Q: What does DFT (r2SCAN) give for Se_As (site 1 of 3) in B6PAs3Sb2 in #156 (1 in 12)?
A: The length of lattice vector a is 3.482 Å, the c is 16.95 Å, the average nearest-neighbor distance at the 4-coordinate dopant site is 2.178 Å and the volumetric strain based on volume per atom is 0.206 %.